First-principles data

NaLaZr2O6 (P4/mmm) by PBE → mean atomic volume 14 Å^3/atom
HfTi2NbN4 (P2/m, monoclinic) by MACE-MPA-0 (machine-learned potential) → mean atomic volume 10 Å^3/atom
SnZrO3 (P4mm, tetragonal) by MACE-MPA-0 (machine-learned potential) → mean atomic volume 15 Å^3/atom
Sn2GeSiO8 (Cmmm, orthorhombic), under uniaxial strain of -2.4% in the [001] direction by MACE-MPA-0 (machine-learned potential) → mean atomic volume 11 Å^3/atom
Zr3S4 (Cmmm, orthorhombic), biaxial ε_∥ = +3%, (100) plane by LDA → mean atomic volume 19 Å^3/atom
Sr2ZrHfO6 (I4/m, tetragonal), biaxial ε_∥ = -3%, (110) plane by PET-OMat-S (machine-learned potential) → mean atomic volume 13 Å^3/atom
Mn2Co3Pd3 (P-4m2) by PBE → mean atomic volume 13 Å^3/atom
SrInVO4 (Pnma, orthorhombic) by PBE+U → mean atomic volume 13 Å^3/atom
Be2PI (P3m1, trigonal) by LDA → mean atomic volume 19 Å^3/atom
WPtS4 (P-6m2, hexagonal) by LDA → mean atomic volume 18 Å^3/atom
Re2Cr (P-3m1) by PBEsol → mean atomic volume 14 Å^3/atom
WSi (Cmmm, orthorhombic) by optB88-vdW → mean atomic volume 15 Å^3/atom